Computed values

Crystal, Space group, System, Method, Remark, Result
RbAlHf2O6, P4/mmm, -, DFT (PBEsol), -, compression modulus 159 GPa
Co5Pt6 intermetallic, Immm, -, PET-OMat-S (machine-learned potential), without LO-TO splitting, ω_max(Γ) 255 cm^-1
Co2Pb5 intermetallic, R-3m, -, DFT (r2SCAN), -, C33 108.0 GPa; C44 38.55 GPa; Hill-averaged Poisson ratio 0.347; longitudinal wave speed cL in a polycrystal 2.941 km s⁻¹; transverse sound velocity vt of the polycrystalline aggregate 1.423 km s⁻¹; ΘD (elastic) 165.4 K
TaFe4Au intermetallic, F-43m, -, DFT (PBEsol), -, N(E) within ~0.2 eV of EF 0.567 states/eV per atom; electron spin polarization in an energy window around EF -4.26 %; Hill shear modulus 119.5 GPa; modulus of elasticity (Hill average) 307.9 GPa; C11 387.4 GPa; C12 170.3 GPa
Hg2Mg5S7 (mercury magnesium sulfide), I-4m2, -, DFT (r2SCAN), -, lowest ω_opt(Γ) (< 0 if imaginary) 17.91 cm^-1; average ε∞ 4.869; n∞ (orientational average) 2.207
BaTiSe3 (barium titanium selenide), P3m1, -, LAK, -, electron effective mass 1.07 m₀
Mn2AlZn intermetallic, P4/mmm, -, DFT (PBEsol), without LO-TO splitting, ω_max(Γ) 333 cm^-1
ordered Ge0.5Sn0.25Si0.25O2, Pmmm, uniaxial strain ε = +1% along [001], DFT (r2SCAN), -, average volume per atom 9.7 Å³/atom
Ba2Cu4Sn3Bi intermetallic, P-4m2, under biaxial strain of +1% in the (100) plane, PET-MAD-S 1.6 (machine-learned potential), -, average volume per atom 24.4 Å³/atom
TaTi3C4 (tantalum titanium carbide), Pm-3m, -, DFT (r2SCAN), -, Hill-averaged Poisson ratio 0.208; longitudinal wave speed cL in a polycrystal 8.691 km s⁻¹; transverse sound velocity vt of the polycrystalline aggregate 5.277 km s⁻¹; ΘD (elastic) 794.2 K
ordered SrRhGe0.5Si0.5, P4mm, under biaxial strain of -1% in the (001) plane, PET-OMat-S (machine-learned potential), -, total energy per atom referenced to zero strain 1.920 meV per atom; mean in-plane stress σ∥ (positive = tensile) -1.224 GPa
Ti2Nb2WRu3, I4mm, -, MACE-MPA-0 (machine-learned potential), -, average volume per atom 15.7 Å³/atom
La2P2SSc4, Cm, -, hybrid DFT (HSE06), -, N(E) within ~0.2 eV of EF 0.629 states/eV per atom
HfMo6P4 (hafnium molybdenum phosphide), P-6m2, under 6 GPa pressure, DFT (r2SCAN), -, average volume per atom 14.4 Å³/atom
Ti2CdI4 (titanium cadmium iodide), C2/m, -, SOGGA, -, compression modulus 16 GPa
Si2S3Se, P-1, P-1 order with 50% unlike pairs, DFT (LDA), -, reciprocal of the direction-averaged inverse hole effective mass 1.648 m₀
LaO8RuSr3Zn, Amm2, -, DFT (PBEsol), -, largest single-site spin moment (m_max) 1.402 μB
ordered Sc0.125Al0.75Ga0.125N, P3m1, "+3.6% strain along [0001], no Poisson relaxation", DFT (r2SCAN), -, average nearest-neighbour interatomic distance 1.933 Å; minimum first-shell coordination distance d_min of Sc 2.024 Å; longest Sc bond length in the first coordination shell 2.216 Å
Ta2CrS6 (tantalum chromium sulfide), P-31m, -, rev-vdW-DF2, -, calculated band-gap energy 0.00 eV
NbSe6Te2Ti3, P3m1, -, r2SCAN+D3(BJ), -, "mass density 5.675 g cm⁻³; average nearest-neighbour interatomic distance 2.607 Å; length of lattice vector a 3.535 Å; c 26.11 Å; ⟨dNN⟩ (Ti site, 6-fold coordination) 2.633 Å"
Sc3GaO (scandium gallium oxide), Pm-3m, -, MACE-MPA-0 (machine-learned potential), -, longitudinal wave speed cL in a polycrystal 6.606 km s⁻¹; transverse sound velocity vt of the polycrystalline aggregate 3.830 km s⁻¹; ΘD (elastic) 494.6 K
ScI3 (scandium iodide), P63/m, -, hybrid DFT (HSE06), doubtful: it relaxed to a cell whose proportions differ from the given one's by over 8%, average volume per atom 50.9 Å³/atom
ordered TiTa0.5Nb0.5NiAl5, I4/mmm, -, DFT (PBEsol), -, length of lattice vector a 5.347 Å; c 16.80 Å; mass density 5.233 g cm⁻³; average nearest-neighbour interatomic distance 2.672 Å
Cd3Be2STe4, Cm, -, hybrid DFT (HSE06), -, calculated smallest direct gap 1.991 eV